PBE0 predicts that Y on Hf's site next to Zr on Hf's site in monoclinic HfO2 (P21/c) has a binding energy of the complex (Y_Hf⁰ + Zr_Hf⁰ → (Y_Hf-Zr_Hf)⁰, energy cost of separating the pair) of 0.01 eV and a binding energy of the complex (Y_Hf⁻ + Zr_Hf⁰ → (Y_Hf-Zr_Hf)⁻, energy cost of separating the pair) of 0.02 eV. HSE06 predicts that a vacant aluminum site neighboring an interstitial hydrogen atom in θ-alumina (C2/m) has a binding energy of the complex (neutral defects, energy cost of separating the pair) of 6.05 eV. PBE0 predicts that lithium substituting for aluminum neighboring magnesium substituting for aluminum in aluminum nitride has a binding energy of the complex (Li_Al⁺ + Mg_Al⁰ → (Li_Al-Mg_Al)⁺, energy cost of separating the pair) of 0.35 eV, a binding energy of the complex (Li_Al⁰ + Mg_Al⁰ → (Li_Al-Mg_Al)⁰, energy cost of separating the pair) of 0.48 eV, a binding energy of the complex (Li_Al⁰ + Mg_Al⁻ → (Li_Al-Mg_Al)⁻, energy cost of separating the pair) of 0.23 eV, a binding energy of the complex (Li_Al⁻ + Mg_Al⁻ → (Li_Al-Mg_Al)²⁻, energy cost of separating the pair) of -0.27 eV and a binding energy of the complex (Li_Al²⁻ + Mg_Al⁻ → (Li_Al-Mg_Al)³⁻, energy cost of separating the pair) of -1.18 eV. HSE06 gives sulfur substituting for oxygen neighboring zinc substituting for gallium in monoclinic gallium oxide (remark: S_O(+4) may not be converged; the host may rearrange around S_O(+4)) a binding energy of the complex (S_O⁴⁺ + Zn_Ga⁻ → (S_O-Zn_Ga)³⁺, energy cost of separating the pair) of 2.20 eV. HSE06 gives beryllium substituting for gallium neighboring phosphorus substituting for nitrogen in gallium nitride (remark: Be_Ga–P_N(+5) can rearrange into a lower defect; Be_Ga–P_N(+5) has rearranged away from the named sites; Be_Ga–P_N(+5) may not be converged; Be_Ga–P_N can rearrange into a lower defect) a binding energy of the complex (Be_Ga⁰ + P_N⁺ + 4 h⁺ → (Be_Ga-P_N)⁵⁺, energy cost of separating the pair) of 3.32 eV. HSE06 gives boron substituting for silicon neighboring nitrogen substituting for carbon in 4H-silicon carbide (P63mc) a binding energy of the complex (B_Si⁻ + N_C⁺ → (B_Si-N_C)⁰, energy cost of separating the pair) of 0.88 eV. HSE06 predicts that aluminum substituting for zirconium neighboring germanium substituting for zirconium in monoclinic zirconia has a binding energy of the complex (EF at midgap, energy cost of separating the pair) of 0.29 eV, a binding energy of the complex (EF at the CBM, energy cost of separating the pair) of 0.05 eV and a binding energy of the complex (neutral defects, energy cost of separating the pair) of 0.42 eV. HSE06 gives As on Si's site next to P on Si's site in alpha-quartz SiO2 (P3221) (remark: the host may rearrange around As_Si–P_Si(0)) a binding energy of the complex (As_Si⁻ + P_Si⁺ → (As_Si-P_Si)⁰, energy cost of separating the pair) of 1.94 eV.